Simulation summary

substrate-free film comprising 4 (111) cation planes of the cubic ZrO<sub>2</sub> crystal (P-43m), bare surfaces, constrained to its original symmetry by r²SCAN+rVV10 (remark: not checked against measurements; keeps its phase only while its symmetry is held) -> average Bader charge per cation in cation layer 1 from the higher-E<sub>vac</sub> surface 2.68 e, average Bader charge per cation in cation layer 2 from the higher-E<sub>vac</sub> surface 2.70 e, average Bader charge per cation in cation layer 3 from the higher-E<sub>vac</sub> surface 2.70 e, average Bader charge per cation in cation layer 4 from the higher-E<sub>vac</sub> surface 2.68 e
a free-standing (100) film of 6 cation layers cut from polar orthorhombic (Pca21) Hf0.5Zr0.5O2, polar axis c, Hf and Zr in alternate planes, with 3 H2O taken up on each face per 26 Å² cell by r²SCAN+rVV10 (remark: not checked against measurements) -> avg. cation Bader charge, cation layer no. 1 from positive polar face 2.67 e, avg. cation Bader charge, cation layer no. 2 from positive polar face 2.67 e, avg. cation Bader charge, cation layer no. 3 from positive polar face 2.67 e, avg. cation Bader charge, cation layer no. 4 from positive polar face 2.67 e, avg. cation Bader charge, cation layer no. 5 from positive polar face 2.67 e, avg. cation Bader charge, cation layer no. 6 from positive polar face 2.69 e
a free-standing (201) film of 12 cation layers cut from antipolar orthorhombic (Pbca) HfO2, indexed on a 10.0 × 5.2 × 5.0 Å cell, bare by r²SCAN+rVV10 (remark: not checked against measurements) -> mean Bader charge of the cations in cation layer 1, counted inward from the surface and averaged over the two faces 2.58 e, mean Bader charge of the cations in cation layer 2, counted inward from the surface and averaged over the two faces 2.65 e, mean Bader charge of the cations in cation layer 3, counted inward from the surface and averaged over the two faces 2.66 e, mean Bader charge of the cations in cation layer 4, counted inward from the surface and averaged over the two faces 2.66 e, mean Bader charge of the cations in cation layer 5, counted inward from the surface and averaged over the two faces 2.66 e, mean Bader charge of the cations in cation layer 6, counted inward from the surface and averaged over the two faces 2.66 e